HgZn7S8 in P3m1 by r2SCAN -> hole mass (harmonic mean over directions) 0.618 m_e
BaSI in Immm by LDA -> hole mass (harmonic mean over directions) 2.931 m_e